Simulation summary

r²SCAN molecular dynamics gives the recoil ejection of AlF2 from the surface of rearranged amorphous Al₂O₃ with OH, then modified by adding 7.2 HF per nm² (single trajectory, 11.28 eV kick to the whole AlF₂ group along the outward normal (1 Al-O and 2 Al-F surface bonds, Al 1.99 Å below the topmost atom), 1.11 nm² cell at 0 K, fragment taken as the kicked atoms with the ligands they carried, less any lost on the way) (remark: may be off, as the trajectory didn't conserve energy well; a learned potential made the glass) a μ of the departing fragment within its integration spheres at 104.8 fs of 0.00 μ_B, a μ of the departing fragment within its integration spheres at 125.8 fs of 0.00 μ_B, a μ of the departing fragment within its integration spheres at 149.8 fs of 0.00 μ_B and a μ of the departing fragment within its integration spheres at 173.54 fs of 0.00 μ_B.